Calculated properties

crystal & space group & system & functional & average distance from Ag to its 12 nearest neighbors [Å] \\
\hline
monoclinic HgAg$_{2}$Li$_{2}$Hf & Cm, no. 8 & - & r²SCAN & 2.965 \\
FeNiZn4CdAg & Pmmm & 1 + 1 superlattice & PBEsol & 2.681 \\